* InGa₂Sb₃ (1 1 0) (Cmc2₁), film thickness 13.0 Å: DFT-HSE06 computed E_gap 1.3 eV
* Nb2O5 (Pbam): DFT-PBEsol computed E_gap 2.5 eV; vs observed: Nb2O5 (phase not stated): band gap = 3.4 eV (approximate)
* V₃Cr₄ (112̄0) (R3m), film thickness 10.1 Å: HISS computed E_gap 0.0 eV
* SiC₂N₄ (Pn3̄m): DD-RSH-CAM (remark: doubtful: the step to a band edge, which was taken from another method's bands, may not hold here) computed E_gap 7.5 eV